DFT results

Formula & Symmetry & Case & Functional & Remark & Result \\
\hline
baddeleyite-type HfO2 & - & Os(Hf) defect, charge -1, spin 1/2, about C1 symmetry, nucleus: O with 1 Os at 2.01 Å and 2 Hf at 2.03 to 2.07 Å, 2.01 Å from the atom with the most spin & r2SCAN on HSE06 geometries & in a test radical the isotropic part was over 25% off the all-electron value & isotropic hyperfine parameter a for ¹⁷O -3.69 MHz; axial component of the ¹⁷O hyperfine tensor, (A∥ − A_iso)/2 -5.22 MHz \\
α-Al2O3 & R-3c, No. 167 & Pt(Al) defect, charge -2, spin 1/2, about C1 symmetry, nucleus: O with 4 Al at 1.86 to 1.99 Å, 2.82 Å from the atom with the most spin & PBEsol on HSE06 geometries & this charge is never the stable one & isotropic hyperfine parameter a for ¹⁷O -5.69 MHz; axial component of the ¹⁷O hyperfine tensor, (A∥ − A_iso)/2 -1.64 MHz; ¹⁷O quadrupolar coupling constant C_Q 2.32 MHz; spin density integrated over the atom's Voronoi cell 0.009 electrons \\